Simulation summary

1. Pb$_{5}$CdSe$_{3}$Te$_{3}$ in P3m1, -4.5% biaxial strain in the (11-20) plane, other dimensions held: PET-MAD-S 1.6 (machine-learned potential) ΔE vs. the undeformed cell 44.23 meV/atom, average in-plane stress (σ$_{xx}$ + σ$_{yy}$)/2 (tensile > 0) -5.689 GPa
2. Ir$_{5}$CoAl$_{4}$ in P4/mmm, +1% biaxial strain in the (001) plane: MACE-MPA-0 (machine-learned potential) ΔE vs. the undeformed cell 2.238 meV/atom, average in-plane stress (σ$_{xx}$ + σ$_{yy}$)/2 (tensile > 0) 2.648 GPa
3. Nb$_{4}$W$_{2}$Mo$_{3}$ in P$\bar{3}$m1, -1% biaxial strain in the (0001) plane: PET-OMat-S (machine-learned potential) ΔE vs. the undeformed cell 2.751 meV/atom, average in-plane stress (σ$_{xx}$ + σ$_{yy}$)/2 (tensile > 0) -2.608 GPa
4. CuAu-ordered CuInS2 in P-4m2, +1.6% biaxial strain in the (001) plane, other dimensions held: PET-OMAD-S (machine-learned potential) ΔE vs. the undeformed cell 5.045 meV/atom, average in-plane stress (σ$_{xx}$ + σ$_{yy}$)/2 (tensile > 0) 2.344 GPa
5. TiCo in Pm$\bar{3}$m, -2.4% uniaxial strain along [111]: PBEsol ΔE vs. the undeformed cell 4.571 meV/atom, applied uniaxial stress (σ > 0 for tension) -4.626 GPa
6. GeSb$_{2}$Te$_{4}$ in R$\bar{3}$m, +1.5% biaxial strain in the (0001) plane: PBEsol (remark: doubtful) ΔE vs. the undeformed cell 2.607 meV/atom
7. tetragonal LaVO$_{4}$, +2% uniaxial strain along [100], other dimensions held: PBEsol ΔE vs. the undeformed cell 3.272 meV/atom, applied uniaxial stress (σ > 0 for tension) 3.489 GPa
8. ordered Hf$_{0.5}$Ti$_{0.5}$Si$_{2}$ in F222, +1.2% biaxial strain in the (001) plane: r²SCAN (remark: doubtful) ΔE vs. the undeformed cell 4.096 meV/atom
9. ordered SnSe$_{0.75}$Te$_{0.25}$ in Cmmm, +2.4% biaxial strain in the (010) plane, other dimensions held: PBEsol ΔE vs. the undeformed cell 13.57 meV/atom, average in-plane stress (σ$_{xx}$ + σ$_{yy}$)/2 (tensile > 0) 3.109 GPa
10. Ta2Ru4CoNi in P4/mmm, -3% uniaxial strain along [001], other dimensions held: CHGNet 0.3.0 (machine-learned potential) (remark: doubtful: it relaxed to a cell whose proportions differ from the given one's by over 8%) ΔE vs. the undeformed cell 12.99 meV/atom, applied uniaxial stress (σ > 0 for tension) -10.58 GPa
11. HfZrZn2Ga4 in I4/mmm, +1% biaxial strain in the (110) plane: PET-OMat-S (machine-learned potential) ΔE vs. the undeformed cell 2.013 meV/atom, average in-plane stress (σ$_{xx}$ + σ$_{yy}$)/2 (tensile > 0) 1.863 GPa
12. Al4GaNP4 in Imm2, +1% uniaxial strain along [001]: PET-OMat-S (machine-learned potential) ΔE vs. the undeformed cell 0.521 meV/atom, applied uniaxial stress (σ > 0 for tension) 0.895 GPa
13. Pt$_{7}$Ni in Fm$\bar{3}$m, -2% uniaxial strain along [111]: MACE-MPA-0 (machine-learned potential) ΔE vs. the undeformed cell 4.368 meV/atom, applied uniaxial stress (σ > 0 for tension) -4.614 GPa
14. ordered Hf$_{0.5}$Ti$_{0.5}$GeO$_{4}$ in Imm2, +1.5% biaxial strain in the (001) plane, other dimensions held: BEEF-vdW ΔE vs. the undeformed cell 5.305 meV/atom, average in-plane stress (σ$_{xx}$ + σ$_{yy}$)/2 (tensile > 0) 5.475 GPa
15. ZrTi$_{2}$VC$_{4}$ in C2/m, -2.4% biaxial strain in the (001) plane: PET-MAD-S 1.6 (machine-learned potential) ΔE vs. the undeformed cell 21.07 meV/atom, average in-plane stress (σ$_{xx}$ + σ$_{yy}$)/2 (tensile > 0) -13.82 GPa
16. ordered SrRhGe$_{0.5}$Si$_{0.5}$ in P4mm, -1% biaxial strain in the (001) plane: PBEsol (remark: doubtful) ΔE vs. the undeformed cell 1.942 meV/atom
17. chalcopyrite CuGaSe$_{2}$, +2.4% shear strain between [110] and [001]: PBEsol ΔE vs. the undeformed cell 1.599 meV/atom, τ 0.985 GPa
18. CaAl2S4 in I422, -1.6% uniaxial strain along [100]: PBEsol ΔE vs. the undeformed cell 0.850 meV/atom, applied uniaxial stress (σ > 0 for tension) -0.771 GPa
19. Cs$_{2}$U$_{2}$O$_{7}$ in C2/m, +1.5% biaxial strain in the (001) plane: vdW-DF2 ΔE vs. the undeformed cell 4.617 meV/atom, average in-plane stress (σ$_{xx}$ + σ$_{yy}$)/2 (tensile > 0) 2.357 GPa
20. PuPd$_{2}$Si$_{2}$ in I4/mmm, +2.4% biaxial strain in the (110) plane, other dimensions held: PET-OMat-S (machine-learned potential) ΔE vs. the undeformed cell 17.71 meV/atom, average in-plane stress (σ$_{xx}$ + σ$_{yy}$)/2 (tensile > 0) 6.457 GPa
21. CdMgSe2 in P3m1, +2.4% shear strain between [11-20] and [1-100]: PET-OMat-S+D3(BJ) (machine-learned potential) ΔE vs. the undeformed cell 0.655 meV/atom, τ 0.328 GPa
22. CaSn$_{4}$Se$_{5}$ in R$\bar{3}$m, +2.4% shear strain between [0001] and [11-20]: r²SCAN ΔE vs. the undeformed cell 2.241 meV/atom, τ 1.094 GPa
23. Co2Pt3Ni2 in I4mm, -1.2% uniaxial strain along [110]: SevenNet-0 (machine-learned potential) ΔE vs. the undeformed cell 0.610 meV/atom, applied uniaxial stress (σ > 0 for tension) -1.218 GPa
24. ZnS in P6$_{3}$mc, +2% biaxial strain in the (0001) plane: Stillinger-Weber (force field) ΔE vs. the undeformed cell 4.576 meV/atom, average in-plane stress (σ$_{xx}$ + σ$_{yy}$)/2 (tensile > 0) 1.885 GPa